Calculations on the reaction Ir(MeCp)(cod)* + O* → Ir(MeCp)* + cyclo[CH(O)CH2CH2CHCHCH2CH2CH]* on Ir(111) precovered with 5.0 O per nm² (1.61 nm² cell, cod: 1,5-cyclooctadiene) with r2SCAN+rVV10//rev-vdW-DF2 (remark: the same calculation in rev-vdW-DF2 missed its lab check on clean surfaces' barriers; DFT didn't follow the whole path) yield a transition-state energy relative to the separately adsorbed reactants of 2.44 eV.